ordered Hf0.25Zr0.75TiGe (#38) | r2SCAN | longest Hf bond length in the first coordination shell 2.842 Å
TiHfZrTaSe8 (Cm), at 4 GPa | r2SCAN+D3(BJ) | longest Hf bond length in the first coordination shell 2.656 Å | dilatation ΔV/V -8.208 %